Computed values

With r²SCAN+rVV10, we obtain for a short-circuited Mo(110)/wurtzite Al0.67Sc0.33N(0001)/Mo(110) capacitor (8 cation planes thick, ordered alloy with zigzag chains of the rarer cation, bcc Mo strained to fit the film, abrupt single-domain model, with 1/3 N removed and 1/3 O added for each outermost cation at its top interface, polarized away from the top interface, planes counted from the interface that the polarization points away from) (remark: not checked against measurements) an average cation Bader charge in cation layer 7 of 2.22 e and an average cation Bader charge in cation layer 8 of 2.04 e.

With r²SCAN+rVV10, we obtain for a shorted capacitor of tetragonal (P4mm) PbZr0.5Ti0.5O3 (001) between SrO-ended SrVO3(001) electrodes (17 cation planes thick, ending in (Zr,Ti)O2, ordered alloy, cubic perovskite SrVO3 strained to fit the film, abrupt single-domain model, planes counted from the interface that the polarization points away from) (remark: not checked against measurements) an average cation Bader charge in cation layer 7 of 2.47 e, an average cation Bader charge in cation layer 8 of 1.41 e, an average cation Bader charge in cation layer 9 of 2.47 e, an average cation Bader charge in cation layer 10 of 1.41 e, an average cation Bader charge in cation layer 11 of 2.47 e and an average cation Bader charge in cation layer 12 of 1.41 e.

With r²SCAN+rVV10, we obtain for a short-circuited W(110)/wurtzite AlN(0001)/W(110) capacitor (8 cation planes thick, bcc W strained to fit the film, abrupt single-domain model, polarized from bottom to top, with one N vacancy in the layer of cation plane 6 from the bottom, one per 42 Å², neutral cell, planes counted from the interface that the polarization points away from) (remark: not checked against measurements) an average cation Bader charge in cation layer 7 of 2.39 e and an average cation Bader charge in cation layer 8 of 2.15 e.